First-principles data

According to PET-OMat-S+D3(BJ) (machine-learned potential), MgCd6Se6Te (R3m) has an elastic constant C$_{44}$ of 11.44 GPa, a polycrystalline Poisson's ratio ν (Hill average) of 0.372, a polycrystalline longitudinal elastic wave velocity v$_l$ of 3.519 km s⁻¹, a transverse acoustic velocity v$_T$ in polycrystalline form of 1.589 km s⁻¹ and a Debye temperature from elastic constants of 173.2 K.

At the HSE06 hybrid DFT level, CuNbTaHf (F$\bar{4}$3m, No. 216) shows an elastic constant C$_{44}$ of 73.89 GPa, a polycrystalline Poisson's ratio ν (Hill average) of 0.336, a polycrystalline longitudinal elastic wave velocity v$_l$ of 4.355 km s⁻¹, a transverse acoustic velocity v$_T$ in polycrystalline form of 2.163 km s⁻¹ and a Debye temperature from elastic constants of 279.1 K.

At the PET-MAD-S 1.6 (machine-learned potential) level, Be$_2$LiKSb$_2$ (P$\bar{3}$m1, No. 164) shows an elastic constant C$_{44}$ of 20.37 GPa, a polycrystalline Poisson's ratio ν (Hill average) of 0.198, a polycrystalline longitudinal elastic wave velocity v$_l$ of 4.306 km s⁻¹, a transverse acoustic velocity v$_T$ in polycrystalline form of 2.642 km s⁻¹ and a Debye temperature from elastic constants of 310.9 K.

According to SevenNet-0 (machine-learned potential), Al$_3$Ga$_2$N$_3$P$_2$ (R3m, No. 160) has an elastic constant C$_{44}$ of 30.42 GPa, a polycrystalline Poisson's ratio ν (Hill average) of 0.327, a Vickers hardness H$_V$ from an empirical formula of 4.992 GPa, a polycrystalline longitudinal elastic wave velocity v$_l$ of 5.837 km s⁻¹, a transverse acoustic velocity v$_T$ in polycrystalline form of 2.960 km s⁻¹ and a Debye temperature from elastic constants of 407.2 K.

At the MACE-MPA-0 (machine-learned potential) level, SrNiGe (P4/nmm) shows an elastic constant C$_{44}$ of 26.83 GPa, a polycrystalline Poisson's ratio ν (Hill average) of 0.260, a polycrystalline longitudinal elastic wave velocity v$_l$ of 3.645 km s⁻¹, a transverse acoustic velocity v$_T$ in polycrystalline form of 2.076 km s⁻¹ and a Debye temperature from elastic constants of 242.9 K.

At the MACE-MPA-0 (machine-learned potential) level, Zn$_2$SeTe (P3m1, No. 156) shows an elastic constant C$_{44}$ of 17.70 GPa, a polycrystalline Poisson's ratio ν (Hill average) of 0.310, a polycrystalline longitudinal elastic wave velocity v$_l$ of 3.815 km s⁻¹, a transverse acoustic velocity v$_T$ in polycrystalline form of 2.000 km s⁻¹ and a Debye temperature from elastic constants of 222.6 K.

At the PET-OMAD-S (machine-learned potential) level, Hg4LaCd (P4/mmm) shows an elastic constant C$_{44}$ of 9.10 GPa and a polycrystalline Poisson's ratio ν (Hill average) of 0.442.

According to MACE-MPA-0 (machine-learned potential), CrTa$_2$Ti (P4/mmm, No. 123) has an elastic constant C$_{44}$ of 58.39 GPa, a polycrystalline Poisson's ratio ν (Hill average) of 0.346, a polycrystalline longitudinal elastic wave velocity v$_l$ of 4.640 km s⁻¹, a transverse acoustic velocity v$_T$ in polycrystalline form of 2.252 km s⁻¹ and a Debye temperature from elastic constants of 297.4 K.